Simulation summary

Within hybrid DFT (HSE06), an oxygen–arsenic defect pair (O(i)–As(Si)) in 4H-SiC in P63mc (4H polytype, charge 0, spin 1/2, on the quasi-cubic site of Si, about C1 symmetry, nucleus: C with 4 Si at 1.86 to 1.88 Å, 1.86 Å from the atom with the most spin) (remark: this charge is never the stable one; probably depends on the cell's size) is found to have a net spin on the atom (in its Voronoi cell) of 0.026 electrons, a net s spin on the atom (in its PAW sphere) of 0.006 electrons and a net p spin on the atom (in its PAW sphere) of -0.002 electrons.
Vanadium (V, which isn't a vacancy) on Si's site in diamond cubic Si in Fd-3m (charge 0, spin 1/2, about D2d symmetry, nucleus: Si with 4 Si at 2.36 Å, 5.94 Å from the atom with the most spin, mean of 4 alike) was studied in DD-PBE0 on HSE06 geometries (remark: the ground state is unsure; sensitive to the k-mesh), where its net spin on the atom (in its Voronoi cell) equals -0.006 electrons.
Within r²SCAN on HSE06 geometries, S on O's site in monoclinic HfO2 in P21/c (charge -1, spin 1/2, on the O site with 3 Hf at a mean 2.08 Å, about C1 symmetry, nucleus: Hf with 6 O at 2.14 to 2.26 Å and 1 S at 2.39 Å, with the most spin) is found to have a net spin on the atom (in its Voronoi cell) of 0.293 electrons.
Iron incorporated on the silicon sublattice (Fe(Si)) in β-Si3N4 (charge 0, spin 2, about Cs symmetry, nucleus: Si with 4 N at 1.73 Å, 3.05 Å from the atom with the most spin) was studied in DD-PBE0 on HSE06 geometries (remark: the ground state is unsure), where its net spin on the atom (in its Voronoi cell) equals 0.012 electrons.
A nitrogen–magnesium defect pair (N(O)–Mg(Si)) in alpha-quartz SiO2 (charge -1, spin 1, about C1 symmetry, nucleus: Si with 3 O at 1.60 Å and 1 N at 1.76 Å, 1.76 Å from the atom with the most spin) was studied in PBEsol on HSE06 geometries, where its net spin on the atom (in its Voronoi cell) equals 0.024 electrons.